Calculated properties

[r2SCAN+rVV10] V6AlSn [Pm-3, #200] (remark: doubtful: it includes the strain energy of another functional's geometry): enthalpy of formation = -0.13 eV atom⁻¹
[GGA-PBEsol] CrZnSn2O6 [R3]: enthalpy of formation = -1.55 eV atom⁻¹